Calculated properties

[r²SCAN] tetragonal Na2Ag2Cl3Br (P4/mmm): hole mass (harmonic mean over directions) = 0.606 m_e, highest zone-centre vibration of the computed cell = 208.0 cm⁻¹, energy of mixing from Na4Cl3Br and Ag4Cl3Br in the Pm-3m structure = 6.051 meV/atom
[r²SCAN] tetragonal Ga7PSb6 (I-4m2): hole mass (harmonic mean over directions) = 0.070 m_e
[r²SCAN] InGaS2 (C2/c): hole mass (harmonic mean over directions) = 0.635 m_e, shear modulus (Hill average) = 10.25 GPa, Young's modulus (Hill average) = 26.59 GPa, highest zone-centre vibration of the computed cell = 385.4 cm⁻¹, Poisson's ratio (Hill average) = 0.297, longitudinal speed of sound in a polycrystal = 2.922 km/s
[GGA-PBEsol] monoclinic TaNbO2I4 (Cm) (remark: doubtful): hole mass (harmonic mean over directions) = 1.520 m_e
[mBJ] monoclinic CuCdScS3 (Cm) (remark: doubtful): hole mass (harmonic mean over directions) = 1.966 m_e
[r²SCAN] trigonal BaMoPO6 (P312) (remark: not the ground state; doubtful): hole mass (harmonic mean over directions) = 2.648 m_e
[rSCAN] BeHgCdSe3 (Imm2): hole mass (harmonic mean over directions) = 0.215 m_e
[vdW-DF3-opt2] trigonal strontium arsenide (P-3m1): hole mass (harmonic mean over directions) = 0.268 m_e, shear modulus (Hill average) = 16.78 GPa, Young's modulus (Hill average) = 43.39 GPa, elastic constant C11 = 66.73 GPa, elastic constant C12 = 30.60 GPa
[GGA-PBEsol] monoclinic Pb2HfTiO6 (Cm): hole mass (harmonic mean over directions) = 1.166 m_e, shear modulus (Hill average) = 49.69 GPa, Young's modulus (Hill average) = 130.7 GPa, highest zone-centre vibration of the computed cell = 794.2 cm⁻¹, energy of mixing from PbHfO3 and PbTiO3 in the Ima2 structure = 4.868 meV/atom, Poisson's ratio (Hill average) = 0.315
[vdW-DF-cx] triclinic Sn2TaSb3O12 (P1): hole mass (harmonic mean over directions) = 1.467 m_e
[SOGGA] Hg4As5P3 (P1) (remark: doubtful): hole mass (harmonic mean over directions) = 0.476 m_e
[r²SCAN] tetragonal Sr5Sb2OTe (P4/mmm): hole mass (harmonic mean over directions) = 0.275 m_e